DFT results

Compound  Symmetry  Case  Method  Result
rhombohedral O6 Sr4 V1  R3̄c  -  PBE+U  maximum spin magnetic moment on a single atom 0.980 Bohr magnetons
NaInO2  R-3m  +2.4% biaxial strain in the (0001) plane  PBE  average high-frequency dielectric constant 4.091; mean long-wavelength refractive index 2.023